crystal & symmetry & functional & remark & heat of formation [eV atom⁻¹] \\
\hline
Ca$_{2}$SiTe$_{3}$Se & Amm2, No. 38 & GGA-PBEsol & - & -0.85 \\
Hf$_{3}$Pd$_{3}$Bi$_{2}$Sb & P$\bar{6}$, No. 174 & GGA-PBEsol & - & -0.37 \\
Cd3Hg2SeTe4 & R3m & BEEF-vdW & doubtful: it includes the strain energy of another functional's geometry & -0.28 \\
Al$_{3}$Ga$_{5}$As$_{7}$Sb & Pm, No. 6 & SCAN+rVV10 & doubtful: it includes the strain energy of another functional's geometry & -0.37 \\
Ta$_{2}$Re$_{5}$ & C2/m, No. 12 & vdW-DF-cx & doubtful: it includes the strain energy of another functional's geometry & -0.06 \\
Zr6VGa2 & P-62m & GGA-PBEsol & - & -0.28 \\
Ra$_{2}$SrPo$_{3}$ & P$\bar{3}$m1, No. 164 & PET-MAD-S 1.6 (machine-learned potential) & - & -1.80 \\
InGa3Te2S2 & Pm & PET-OMAD-S+D3(BJ) (machine-learned potential) & - & -0.37 \\
PbCdSn$_{2}$Te$_{4}$ & Imma, No. 74 & GGA-PBEsol & - & -0.29 \\
TaNi$_{2}$Te$_{2}$ & Pnma, No. 62 & MACE-MPA-0 (machine-learned potential) & doubtful: it includes the strain energy of another functional's geometry & -0.38 \\
Mg$_{3}$Y$_{2}$Cu & P6$_{3}$/mmc, No. 194 & r2SCAN+SOC & doubtful: it includes the strain energy of another functional's geometry & -0.08 \\
MgSnF$_{6}$ & R$\bar{3}$, No. 148 & HSE & - & -3.04 \\